Q: What does r²SCAN+rVV10 give for the reaction Al-O + NH3 → Al-NH2 + H-O of one molecule with one Al-O bond in HfAl2O5 in the amorphous state (at one 1.83 Å bond picked for a low transition state and for a low product, with the attacked Al bonded to 4 O, and the leaving O to 2 Al and 1 Hf at angles of 109° and 132° to the bond, in the product) (remark: a learned potential made the glass; other bonds change too)?
A: The Bader atomic charge Q of the attacked aluminum centre is 2.48 e, the Bader charge of the leaving oxygen is -1.48 e, the partial charge (Bader) on the molecule's N is -1.66 e and the Bader effective charge of the H atom that undergoes transfer is 0.67 e.

Task: estimate the r²SCAN+rVV10 result for the reaction Al-O + HBr → Al-Br + H-O of one molecule with one Al-O bond in Al2O3 in the amorphous state (at one 1.74 Å bond picked as typical, with the attacked Al bonded to 4 O, and the leaving O to 3 Al at angles of 114° and 116° to the bond, with the molecule beside it, before it reacts) (remark: a learned potential made the glass; other bonds change too).
Answer: Bader atomic charge Q of the attacked aluminum centre 2.48 e, Bader charge of the leaving oxygen -1.67 e, partial charge (Bader) on the molecule's Br -0.16 e and Bader effective charge of the H atom that undergoes transfer 0.16 e